Computed values

Nb$_2$HfO$_6$(001) surface (P4$_2$/mnm, #136), 4.5 Å thick film by DFT (PBEsol) -> mean distance to the nearest neighbour 1.927 Å, distance between the film's outermost nuclei 2.926 Å, shortest distance between two atoms 1.909 Å
V$_6$Bi$_3$Sb (R3m, #160) by optB86b-vdW (remark: doubtful: it includes the strain energy of another functional's geometry) -> energy of mixing from V3Sb2 and V3Bi2 in the R-3m structure 12.63 meV/atom
4H-CdI2 (P63mc), sheet, 2 layers by PBE+D3(BJ) -> hole mass (harmonic mean over directions) 0.631 m_e
Pb$_3$Sn$_2$Se$_3$S$_2$ (Cm, #8) by DFT (r2SCAN) -> hole mass (harmonic mean over directions) 0.124 m_e, energy of mixing from Pb3Sn2S5 and Pb3Sn2Se5 in the C2/m structure 0.820 meV/atom
SnPtS$_4$ (P2/m, #10), 2D form, 3L by PBE+D3(BJ) -> ionization potential 5.96 eV
AgBiOCl2 (Cmcm), sheet, 1 layer by HSE06@PBE -> ionization potential 6.04 eV
HgZn$_3$S$_2$Se$_2$ (Cm, #8), aluminum substitutional on zinc (next to 2 S and 2 Se), dopant: Al, 8.33% by DFT (PBE) -> lattice constant a 13.41 Å, lattice constant b 4.049 Å, lattice constant c 7.071 Å, mean distance from the doped site to its 4 nearest neighbours 2.360 Å, change in volume per atom 1.146 %
zinc-blende carborundum, nitrogen substitutional on carbon, 1 out of 27 by DFT (PBEsol) (remark: doubtful) -> net spin moment of the cell 0.186 μB, largest spin moment on one atom 0.002 μB